Simulation summary

Compound, Symmetry, Method, Volume [Å³ per atom]
ordered GeS1.25Se0.75, "P3m1, no. 156", PBE+D3(BJ), 20.3